Computed values

cubic WO3; PET-OMat-S (machine-learned potential) (remark: without LO-TO splitting); top optical phonon: 621 cm-1
monoclinic Mg2SiGeN4 (Pc, No. 7), +1.5% biaxial strain in the (010) plane; MACE-MPA-0 (machine-learned potential); energy relative to the unstrained cell: 5.020 meV/atom; mean in-plane stress, positive in tension: 4.593 GPa